DFT results

LaAsS (space group Pnma, No. 62) by r²SCAN+rVV10 -> ΔE_f -1.9 eV per atom
EuCu6HfSb6F42 (space group R-3, No. 148) by DFT (r2SCAN) -> ΔE_f -2.4 eV per atom
ordered Mg0.5Hg0.5Te (space group F-43m, No. 216) by r²SCAN+rVV10 -> ΔE_f -0.6 eV per atom
CuAu8In7Se16 (space group P2, No. 3) by DFT (r2SCAN) -> ΔE_f -0.4 eV per atom
Te2Se (space group P63mc, No. 186) by r²SCAN+rVV10 -> ΔE_f 0.0 eV per atom
MgWN2 (space group P21/m) by r²SCAN+rVV10 -> ΔE_f -0.9 eV per atom
Sr8MgAl3Nb4O24 (space group P4/m, No. 83) by DFT (r2SCAN) -> ΔE_f -3.2 eV per atom
Ta15SnGeC14 (space group P21/m) by DFT (r2SCAN) -> ΔE_f -0.6 eV per atom
NdMoN3 (space group R3c, No. 161) by DFT (r2SCAN) -> ΔE_f -1.0 eV per atom
ordered Zr0.5Ti0.5Co2 (space group F-43m, No. 216) by DFT (r2SCAN) -> ΔE_f -0.2 eV per atom
ScMnB2 (space group Pnma, No. 62) by DFT (r2SCAN) -> ΔE_f -0.6 eV per atom
Rb8AuMo8Sb7O48 (space group C2, No. 5) by DFT (r2SCAN) -> ΔE_f -1.9 eV per atom
Sm3SbO7 (space group Cmcm) by DFT (r2SCAN) -> ΔE_f -3.2 eV per atom
Ca16Ti15TeO48 (space group P1) by r²SCANh -> ΔE_f -3.4 eV per atom
Ge2SiN4 (space group P21/m) by DFT (r2SCAN) -> ΔE_f -0.5 eV per atom
Ir3GaAs2 (space group Pnma, No. 62) by DFT (r2SCAN) -> ΔE_f -0.3 eV per atom